Calculated properties

## GaAgTe$_{2}$ in #122
Boltzmann equation in r2SCAN results
share of the lattice thermal conductivity that is tunnelling between modes at 300 K by the Boltzmann equation in r2SCAN: 5.01 %
ratio of the best direction's lattice thermal conductivity to the worst's at 300 K by the Boltzmann equation in r2SCAN: 1.02
lattice thermal conductivity in its worst direction at 300 K by the Boltzmann equation in r2SCAN: 1.69 W/(m K)
mean width of the phonons, as a share of their frequency, at 300 K by the Boltzmann equation in r2SCAN: 3.10 %
mean lattice thermal conductivity at 300 K by the Boltzmann equation in r2SCAN: 1.70 W/(m K)
lab value: thermal conductivity = 1 W/(m K) (chalcopyrite, 300 K)

## PaLaS$_{4}$ in #166
Boltzmann equation in r2SCAN results
share of the lattice thermal conductivity that is tunnelling between modes at 300 K by the Boltzmann equation in r2SCAN: 3.05 %
ratio of the best direction's lattice thermal conductivity to the worst's at 300 K by the Boltzmann equation in r2SCAN: 1.19
lattice thermal conductivity in its worst direction at 300 K by the Boltzmann equation in r2SCAN: 5.22 W/(m K)
mean width of the phonons, as a share of their frequency, at 300 K by the Boltzmann equation in r2SCAN: 2.38 %
mean lattice thermal conductivity at 300 K by the Boltzmann equation in r2SCAN: 5.87 W/(m K)

## GaZnPS in #160
Boltzmann equation in r2SCAN results
share of the lattice thermal conductivity that is tunnelling between modes at 300 K by the Boltzmann equation in r2SCAN: 0.00 %
ratio of the best direction's lattice thermal conductivity to the worst's at 300 K by the Boltzmann equation in r2SCAN: 1.09
lattice thermal conductivity in its worst direction at 300 K by the Boltzmann equation in r2SCAN: 30.35 W/(m K)
mean width of the phonons, as a share of their frequency, at 300 K by the Boltzmann equation in r2SCAN: 1.20 %
mean lattice thermal conductivity in r2SCAN at 300 K: 31.2 W/(m K)

## InSiS$_{3}$ in #162
Boltzmann equation in r2SCAN+rVV10 results
share of the lattice thermal conductivity that is tunnelling between modes at 300 K by the Boltzmann equation in r2SCAN: 2.69 %
ratio of the best direction's lattice thermal conductivity to the worst's at 300 K by the Boltzmann equation in r2SCAN: 3.23
lattice thermal conductivity in r2SCAN with dispersion forces at 300 K in the worst direction: 2.12 W/(m K)
mean width of the phonons, as a share of their frequency, in r2SCAN with dispersion forces at 300 K: 1.9 %
mean lattice thermal conductivity at 300 K by the Boltzmann equation in r2SCAN: 5.27 W/(m K)

## ZnCa$_{3}$O$_{4}$ in #186
Boltzmann equation in r2SCAN results
share of the lattice thermal conductivity that is tunnelling between modes at 300 K by the Boltzmann equation in r2SCAN: 5.00 %
ratio of the best direction's lattice thermal conductivity to the worst's at 300 K by the Boltzmann equation in r2SCAN: 2.34
lattice thermal conductivity in its worst direction at 300 K by the Boltzmann equation in r2SCAN: 6.93 W/(m K)
mean width of the phonons, as a share of their frequency, in r2SCAN at 300 K: 3.0 %
mean lattice thermal conductivity at 300 K by the Boltzmann equation in r2SCAN: 10.03 W/(m K)

## BiLaCaSrO$_{6}$ in #7
Boltzmann equation in r2SCAN results
share of the lattice thermal conductivity that is tunnelling between modes at 300 K by the Boltzmann equation in r2SCAN: 15.32 %
ratio of the lattice thermal conductivity in r2SCAN at 300 K in the best direction to that in the worst: 1.03
lattice thermal conductivity in r2SCAN at 300 K in the worst direction: 2.39 W/(m K)
mean width of the phonons, as a share of their frequency, in r2SCAN at 300 K: 3.5 %
mean lattice thermal conductivity at 300 K by the Boltzmann equation in r2SCAN: 2.43 W/(m K)

## CaAlO$_{4}$B in #37
Boltzmann equation in r2SCAN results
share of the lattice thermal conductivity that is tunnelling between modes at 300 K by the Boltzmann equation in r2SCAN: 12.76 %
ratio of the best direction's lattice thermal conductivity to the worst's at 300 K by the Boltzmann equation in r2SCAN: 1.62
lattice thermal conductivity in its worst direction at 300 K by the Boltzmann equation in r2SCAN: 2.84 W/(m K)
mean width of the phonons, as a share of their frequency, at 300 K by the Boltzmann equation in r2SCAN: 2.13 %
mean lattice thermal conductivity in r2SCAN at 300 K: 3.72 W/(m K)

## monoclinic Cu$_{2}$SiS$_{3}$
Boltzmann equation in r2SCAN+rVV10 results
share of the lattice thermal conductivity that is tunnelling between modes at 300 K by the Boltzmann equation in r2SCAN: 2.94 %
ratio of the best direction's lattice thermal conductivity to the worst's at 300 K by the Boltzmann equation in r2SCAN: 1.18
lattice thermal conductivity in its worst direction at 300 K by the Boltzmann equation in r2SCAN: 4.62 W/(m K)
mean width of the phonons, as a share of their frequency, at 300 K by the Boltzmann equation in r2SCAN: 3.30 %
mean lattice thermal conductivity at 300 K by the Boltzmann equation in r2SCAN: 4.97 W/(m K)
lab value: thermal conductivity = 1.2 W/(m K) (low-temperature allotrope, polycrystal, 298 K)

## perovskite LuLaO$_{3}$
Boltzmann equation in r2SCAN results
share of the lattice thermal conductivity that is tunnelling between modes at 300 K by the Boltzmann equation in r2SCAN: 16.13 %
ratio of the best direction's lattice thermal conductivity to the worst's at 300 K by the Boltzmann equation in r2SCAN: 1.05
lattice thermal conductivity in its worst direction at 300 K by the Boltzmann equation in r2SCAN: 2.79 W/(m K)
mean width of the phonons, as a share of their frequency, at 300 K by the Boltzmann equation in r2SCAN: 4.11 %
mean lattice thermal conductivity at 300 K by the Boltzmann equation in r2SCAN: 2.86 W/(m K)

## HgCd3Se4 in P-43m
Boltzmann equation in r2SCAN+rVV10 results
share of the lattice thermal conductivity that is tunnelling between modes at 300 K by the Boltzmann equation in r2SCAN: 9.16 %
ratio of the best direction's lattice thermal conductivity to the worst's at 300 K by the Boltzmann equation in r2SCAN: 1.00
lattice thermal conductivity in its worst direction at 300 K by the Boltzmann equation in r2SCAN: 1.14 W/(m K)
mean width of the phonons, as a share of their frequency, at 300 K by the Boltzmann equation in r2SCAN: 3.40 %
mean lattice thermal conductivity at 300 K by the Boltzmann equation in r2SCAN: 1.14 W/(m K)

## SrLiSbS$_{3}$ in #14
Boltzmann equation in r2SCAN results
share of the lattice thermal conductivity that is tunnelling between modes at 300 K by the Boltzmann equation in r2SCAN: 14.13 %
ratio of the best direction's lattice thermal conductivity to the worst's at 300 K by the Boltzmann equation in r2SCAN: 1.29
lattice thermal conductivity in its worst direction at 300 K by the Boltzmann equation in r2SCAN: 1.23 W/(m K)
mean width of the phonons, as a share of their frequency, at 300 K by the Boltzmann equation in r2SCAN: 3.65 %
mean lattice thermal conductivity in r2SCAN at 300 K: 1.37 W/(m K)

## La$_{2}$CF in #166
Boltzmann equation in r2SCAN results
share of the lattice thermal conductivity that is tunnelling between modes at 300 K by the Boltzmann equation in r2SCAN: 1.28 %
mean width of the phonons, as a share of their frequency, in r2SCAN at 300 K: 2.5 %

## Ca2AlPN4 in P21/m
Boltzmann equation in r2SCAN results
share of the lattice thermal conductivity that is tunnelling between modes at 300 K by the Boltzmann equation in r2SCAN: 3.05 %
ratio of the best direction's lattice thermal conductivity to the worst's at 300 K by the Boltzmann equation in r2SCAN: 1.60
lattice thermal conductivity in its worst direction at 300 K by the Boltzmann equation in r2SCAN: 10.41 W/(m K)
mean width of the phonons, as a share of their frequency, at 300 K by the Boltzmann equation in r2SCAN: 1.06 %
mean lattice thermal conductivity at 300 K by the Boltzmann equation in r2SCAN: 14.20 W/(m K)
mean lattice thermal conductivity in r2SCAN at 300 K in grains of 20 nm: 5.93 W/(m K)

## CaO$_{3}$ in #41
Boltzmann equation in r2SCAN results
share of the lattice thermal conductivity that is tunnelling between modes at 300 K by the Boltzmann equation in r2SCAN: 13.32 %
ratio of the best direction's lattice thermal conductivity to the worst's at 300 K by the Boltzmann equation in r2SCAN: 1.12
lattice thermal conductivity in its worst direction at 300 K by the Boltzmann equation in r2SCAN: 2.80 W/(m K)
mean width of the phonons, as a share of their frequency, at 300 K by the Boltzmann equation in r2SCAN: 5.59 %
mean lattice thermal conductivity at 300 K by the Boltzmann equation in r2SCAN: 3.00 W/(m K)
mean lattice thermal conductivity in r2SCAN at 300 K in grains of 20 nm: 2.06 W/(m K)

## Lu$_{2}$CaO$_{4}$ in #63
Boltzmann equation in r2SCAN results
share of the lattice thermal conductivity that is tunnelling between modes at 300 K by the Boltzmann equation in r2SCAN: 5.20 %
ratio of the lattice thermal conductivity in r2SCAN at 300 K in the best direction to that in the worst: 1.95
lattice thermal conductivity in r2SCAN at 300 K in the worst direction: 5.15 W/(m K)
mean width of the phonons, as a share of their frequency, in r2SCAN at 300 K: 2.2 %
mean lattice thermal conductivity at 300 K by the Boltzmann equation in r2SCAN: 6.95 W/(m K)

## ZnS in P6222
Boltzmann equation in r2SCAN+rVV10 results
share of the lattice thermal conductivity that is tunnelling between modes at 300 K by the Boltzmann equation in r2SCAN: 3.06 %
ratio of the best direction's lattice thermal conductivity to the worst's at 300 K by the Boltzmann equation in r2SCAN: 1.10
lattice thermal conductivity in its worst direction at 300 K by the Boltzmann equation in r2SCAN: 7.35 W/(m K)
mean width of the phonons, as a share of their frequency, at 300 K by the Boltzmann equation in r2SCAN: 2.71 %
mean lattice thermal conductivity at 300 K by the Boltzmann equation in r2SCAN: 7.84 W/(m K)
lab value: ZnS (F-43m): thermal conductivity = 27 W/(m K) (m-ZnS grade)

## LaGeSbO$_{6}$ in #149
Boltzmann equation in r2SCAN results
share of the lattice thermal conductivity that is tunnelling between modes at 300 K by the Boltzmann equation in r2SCAN: 2.00 %
ratio of the best direction's lattice thermal conductivity to the worst's at 300 K by the Boltzmann equation in r2SCAN: 1.33
lattice thermal conductivity in its worst direction at 300 K by the Boltzmann equation in r2SCAN: 7.56 W/(m K)
mean width of the phonons, as a share of their frequency, at 300 K by the Boltzmann equation in r2SCAN: 1.20 %
mean lattice thermal conductivity in r2SCAN at 300 K: 9.22 W/(m K)

## SiS$_{2}$ in #227
Boltzmann equation in r2SCAN results
share of the lattice thermal conductivity that is tunnelling between modes at 300 K by the Boltzmann equation in r2SCAN: 3.24 %
ratio of the best direction's lattice thermal conductivity to the worst's at 300 K by the Boltzmann equation in r2SCAN: 1.00
lattice thermal conductivity in its worst direction at 300 K by the Boltzmann equation in r2SCAN: 12.39 W/(m K)
mean width of the phonons, as a share of their frequency, at 300 K by the Boltzmann equation in r2SCAN: 1.06 %
mean lattice thermal conductivity in r2SCAN at 300 K: 12.39 W/(m K)

## MoAl$_{6}$O$_{12}$ in #148
Boltzmann equation in r2SCAN results
share of the lattice thermal conductivity that is tunnelling between modes at 300 K by the Boltzmann equation in r2SCAN: 18.35 %
ratio of the best direction's lattice thermal conductivity to the worst's at 300 K by the Boltzmann equation in r2SCAN: 1.11
lattice thermal conductivity in its worst direction at 300 K by the Boltzmann equation in r2SCAN: 6.14 W/(m K)
mean width of the phonons, as a share of their frequency, at 300 K by the Boltzmann equation in r2SCAN: 2.73 %
mean lattice thermal conductivity in r2SCAN at 300 K: 6.37 W/(m K)

## SnZnCuAgTe$_{4}$ in #82
Boltzmann equation in r2SCAN+rVV10 results
share of the lattice thermal conductivity that is tunnelling between modes at 300 K by the Boltzmann equation in r2SCAN: 2.00 %
mean width of the phonons, as a share of their frequency, in r2SCAN with dispersion forces at 300 K: 2.0 %

## Zn2Si2AsP3 in C2
Boltzmann equation in r2SCAN results
share of the lattice thermal conductivity that is tunnelling between modes at 300 K by the Boltzmann equation in r2SCAN: 0.00 %
ratio of the best direction's lattice thermal conductivity to the worst's at 300 K by the Boltzmann equation in r2SCAN: 1.20
lattice thermal conductivity in its worst direction at 300 K by the Boltzmann equation in r2SCAN: 20.80 W/(m K)
mean width of the phonons, as a share of their frequency, at 300 K by the Boltzmann equation in r2SCAN: 0.70 %
mean lattice thermal conductivity in r2SCAN at 300 K: 23.1 W/(m K)

## AlGa$_{3}$O$_{6}$ in #2
Boltzmann equation in r2SCAN results
share of the lattice thermal conductivity that is tunnelling between modes at 300 K by the Boltzmann equation in r2SCAN: 3.00 %
ratio of the best direction's lattice thermal conductivity to the worst's at 300 K by the Boltzmann equation in r2SCAN: 1.32
lattice thermal conductivity in its worst direction at 300 K by the Boltzmann equation in r2SCAN: 13.25 W/(m K)
mean width of the phonons, as a share of their frequency, at 300 K by the Boltzmann equation in r2SCAN: 1.10 %
mean lattice thermal conductivity in r2SCAN at 300 K: 15.73 W/(m K)

## HfSe$_{2}$S in #11
Boltzmann equation in r2SCAN+rVV10 results
share of the lattice thermal conductivity that is tunnelling between modes at 300 K by the Boltzmann equation in r2SCAN: 7.00 %
mean width of the phonons, as a share of their frequency, at 300 K by the Boltzmann equation in r2SCAN: 5.70 %
mean lattice thermal conductivity at 300 K by the Boltzmann equation in r2SCAN: 2.02 W/(m K)

## SnAl$_{2}$O$_{4}$F$_{2}$ in #62
Boltzmann equation in r2SCAN results
share of the lattice thermal conductivity that is tunnelling between modes at 300 K by the Boltzmann equation in r2SCAN: 6.52 %
ratio of the best direction's lattice thermal conductivity to the worst's at 300 K by the Boltzmann equation in r2SCAN: 1.17
lattice thermal conductivity in its worst direction at 300 K by the Boltzmann equation in r2SCAN: 7.92 W/(m K)
mean width of the phonons, as a share of their frequency, at 300 K by the Boltzmann equation in r2SCAN: 1.15 %
mean lattice thermal conductivity in r2SCAN at 300 K: 8.42 W/(m K)

## ZnMgTeSe in #160
Boltzmann equation in r2SCAN+rVV10 results
share of the lattice thermal conductivity that is tunnelling between modes at 300 K by the Boltzmann equation in r2SCAN: 0.00 %
ratio of the best direction's lattice thermal conductivity to the worst's at 300 K by the Boltzmann equation in r2SCAN: 1.37
lattice thermal conductivity in its worst direction at 300 K by the Boltzmann equation in r2SCAN: 11.01 W/(m K)
mean width of the phonons, as a share of their frequency, at 300 K by the Boltzmann equation in r2SCAN: 0.90 %
mean lattice thermal conductivity in r2SCAN with dispersion forces at 300 K: 13.7 W/(m K)

## Al$_{2}$Zn$_{3}$S$_{6}$ in #146
Boltzmann equation in r2SCAN results
share of the lattice thermal conductivity that is tunnelling between modes at 300 K by the Boltzmann equation in r2SCAN: 1.10 %
ratio of the best direction's lattice thermal conductivity to the worst's at 300 K by the Boltzmann equation in r2SCAN: 1.08
lattice thermal conductivity in its worst direction at 300 K by the Boltzmann equation in r2SCAN: 10.70 W/(m K)
mean width of the phonons, as a share of their frequency, at 300 K by the Boltzmann equation in r2SCAN: 1.22 %
mean lattice thermal conductivity at 300 K by the Boltzmann equation in r2SCAN: 11.27 W/(m K)
mean lattice thermal conductivity in r2SCAN at 300 K in grains of 20 nm: 2.05 W/(m K)

## Sc$_{2}$TeS$_{2}$ in #71
Boltzmann equation in r2SCAN+rVV10 results
share of the lattice thermal conductivity that is tunnelling between modes at 300 K by the Boltzmann equation in r2SCAN: 2.34 %
ratio of the best direction's lattice thermal conductivity to the worst's at 300 K by the Boltzmann equation in r2SCAN: 1.72
lattice thermal conductivity in its worst direction at 300 K by the Boltzmann equation in r2SCAN: 4.66 W/(m K)
mean width of the phonons, as a share of their frequency, at 300 K by the Boltzmann equation in r2SCAN: 3.26 %
mean lattice thermal conductivity in r2SCAN with dispersion forces at 300 K: 6.68 W/(m K)

## chalcopyrite CuGaSe2 in I-42d
Boltzmann equation in r2SCAN results
share of the lattice thermal conductivity that is tunnelling between modes at 300 K by the Boltzmann equation in r2SCAN: 2.00 %
ratio of the best direction's lattice thermal conductivity to the worst's at 300 K by the Boltzmann equation in r2SCAN: 1.09
lattice thermal conductivity in its worst direction at 300 K by the Boltzmann equation in r2SCAN: 8.08 W/(m K)
mean width of the phonons, as a share of their frequency, at 300 K by the Boltzmann equation in r2SCAN: 1.70 %
mean lattice thermal conductivity in r2SCAN at 300 K: 8.32 W/(m K)

## Al$_{5}$O$_{9}$B in #36
Boltzmann equation in r2SCAN results
share of the lattice thermal conductivity that is tunnelling between modes at 300 K by the Boltzmann equation in r2SCAN: 8.00 %
ratio of the best direction's lattice thermal conductivity to the worst's at 300 K by the Boltzmann equation in r2SCAN: 1.69
lattice thermal conductivity in its worst direction at 300 K by the Boltzmann equation in r2SCAN: 6.85 W/(m K)
mean width of the phonons, as a share of their frequency, at 300 K by the Boltzmann equation in r2SCAN: 1.10 %
mean lattice thermal conductivity in r2SCAN at 300 K: 9.2 W/(m K)
lab value: thermal conductivity = 4.96 W/(m K) (ceramic, 298 K, 99% dense)

## TiCdLi$_{2}$O$_{4}$ in #121
Boltzmann equation in r2SCAN results
share of the lattice thermal conductivity that is tunnelling between modes at 300 K by the Boltzmann equation in r2SCAN: 3.36 %
ratio of the best direction's lattice thermal conductivity to the worst's at 300 K by the Boltzmann equation in r2SCAN: 1.35
lattice thermal conductivity in its worst direction at 300 K by the Boltzmann equation in r2SCAN: 6.00 W/(m K)
mean width of the phonons, as a share of their frequency, at 300 K by the Boltzmann equation in r2SCAN: 2.08 %
mean lattice thermal conductivity at 300 K by the Boltzmann equation in r2SCAN: 7.38 W/(m K)
mean lattice thermal conductivity in r2SCAN at 300 K in grains of 20 nm: 3.07 W/(m K)

## BeGeSbP in #9
Boltzmann equation in r2SCAN results
share of the lattice thermal conductivity that is tunnelling between modes at 300 K by the Boltzmann equation in r2SCAN: 0.00 %
ratio of the lattice thermal conductivity in r2SCAN at 300 K in the best direction to that in the worst: 1.11
lattice thermal conductivity in r2SCAN at 300 K in the worst direction: 30.44 W/(m K)
mean width of the phonons, as a share of their frequency, in r2SCAN at 300 K: 0.4 %
mean lattice thermal conductivity at 300 K by the Boltzmann equation in r2SCAN: 31.69 W/(m K)

## TiSrN$_{2}$ in #129
Boltzmann equation in r2SCAN results
share of the lattice thermal conductivity that is tunnelling between modes at 300 K by the Boltzmann equation in r2SCAN: 1.78 %
ratio of the best direction's lattice thermal conductivity to the worst's at 300 K by the Boltzmann equation in r2SCAN: 1.17
lattice thermal conductivity in its worst direction at 300 K by the Boltzmann equation in r2SCAN: 9.65 W/(m K)
mean width of the phonons, as a share of their frequency, at 300 K by the Boltzmann equation in r2SCAN: 1.51 %
mean lattice thermal conductivity at 300 K by the Boltzmann equation in r2SCAN: 10.77 W/(m K)